Simulation summary

orthorhombic MgPb4Zn2Te7 (magnesium lead zinc telluride) (Imm2)
functional: vdW-DF2
theoretical minimum direct band gap: 0.698 eV

ZnSnSCl2 (Cmcm)
functional: DFT-LDA
theoretical minimum direct band gap: 2.344 eV

monoclinic MgHgS2 (magnesium mercury sulfide) (Cm), ε_biax = +2% in the (001) plane
functional: TPSS
theoretical minimum direct band gap: 1.234 eV

monoclinic Ba3Bi2P4 (barium bismuth phosphide) (C2/c)
functional: HSE
theoretical minimum direct band gap: 1.302 eV

triclinic Li4In2Al2Se3S5 (P1), +1% biaxial strain parallel to (100), zero out-of-plane strain
functional: HSE
theoretical minimum direct band gap: 3.573 eV

triclinic SrAsP2 (P-1), same cell size and shape as BaAsP2
functional: GW (G0W0@r²SCAN)
theoretical minimum direct band gap: 1.793 eV

cubic K2LiGaF6 (potassium lithium gallium fluoride) (Fm-3m), at 2.5 GPa
functional: HSE
theoretical minimum direct band gap: 9.075 eV

monoclinic HfPtSSe3 (Cm)
functional: r²SCAN+D3(BJ)
theoretical minimum direct band gap: 1.268 eV

trigonal InGa3PAs3 (P3m1)
functional: M06
theoretical minimum direct band gap: 1.150 eV

HfTi4S10 (P-3m1)
functional: vdW-DF-cx
remark: doubtful: the gap is so narrow that the bands may be crossed or inverted
theoretical minimum direct band gap: 0.464 eV

hexagonal Mg4Nb2Se9 (magnesium niobium selenide) (P6_3/m)
functional: HSE
theoretical minimum direct band gap: 1.821 eV

triclinic C14H10Al2Cl4O4 (P-1)
functional: DD-RSH-CAM+SOC
theoretical minimum direct band gap: 6.002 eV

tetragonal Ca2Cu2ZnO2S2 (I4/mmm), ε_biax = -1.5% in the (100) plane
functional: HSE
theoretical minimum direct band gap: 2.616 eV

Cs2PbF6 (Fm-3m), on the lattice of Cs2SnF6
functional: RS-DDH
theoretical minimum direct band gap: 8.386 eV

cubic SrCaY4O8 (strontium calcium yttrium oxide) (F-43m)
functional: HSE
theoretical minimum direct band gap: 5.759 eV
Hill-averaged shear modulus G_H: 47.20 GPa
Young's modulus E in the Hill approximation: 125.0 GPa
stiffness matrix element C11: 161.2 GPa
stiffness matrix element C12: 97.16 GPa
stiffness matrix element C44: 61.25 GPa

orthorhombic Mg2C3 (magnesium carbide) (Pnnm)
functional: HSE
theoretical minimum direct band gap: 3.546 eV
m_h* (harmonic average over directions): 1.171 m_0
median optical transition energy: 5.982 eV